{"compound": "Ba3SrCu2Se4", "space_group": "P2_1/m", "method": "r2SCAN", "density [g/cm³]": 5.10, "energy above competing phases [meV/atom]": 63, "cohesive energy [eV/atom]": 4.43, "states at Fermi level [per eV per atom]": 0.06}
{"compound": "SrScCoRuAg", "space_group": "P1", "method": "r2SCAN", "density [g/cm³]": 6.18, "energy above competing phases [meV/atom]": 58, "cohesive energy [eV/atom]": 4.22, "states at Fermi level [per eV per atom]": 0.70}
{"compound": "Sc2In2N3", "space_group": "P-3m1", "method": "r2SCAN", "density [g/cm³]": 6.21, "energy above competing phases [meV/atom]": 69, "cohesive energy [eV/atom]": 5.09, "states at Fermi level [per eV per atom]": 0.08}
{"compound": "Ba2Ru2ZnSb4", "space_group": "Cmcm", "method": "r2SCAN", "density [g/cm³]": 7.34, "energy above competing phases [meV/atom]": 127, "cohesive energy [eV/atom]": 3.72, "states at Fermi level [per eV per atom]": 0.49}